Simulation summary

Compound, Symmetry, System, Method, Remark, Surface energy [J/m²]
MgAg, Pm-3m, "(110) surface, 11.4 Å film", EAM (force field), -, 0.63
LiAl3, #139, "(100) face, t_film = 8.1 Å", PW91, doubtful: it includes the strain energy of another functional's geometry, 0.86
MnCo, #187, "(11-20) face, t_film = 6.1 Å", DFT-r2SCAN, doubtful: it includes the strain energy of another functional's geometry, 1.48
In5PAs4, #160, "(11-20) face, t_film = 8.6 Å", rev-vdW-DF2, doubtful: it includes the strain energy of another functional's geometry, 0.59
Cu2O, #224, "(111) face, t_film = 9.7 Å", PBE+U, -, 0.83
PtPdGeSi, Pmc21, "(010) surface, 18.5 Å film", MACE-MPA-0 (machine-learned potential), -, 1.53
TiMoN2, #164, "(11-20) face, t_film = 9.9 Å", DFT-PBE, doubtful: it includes the strain energy of another functional's geometry, 2.41
MgTa2O6, P42/mnm, "(001) surface, 13.8 Å film", PET-OMat-S (machine-learned potential), -, 1.94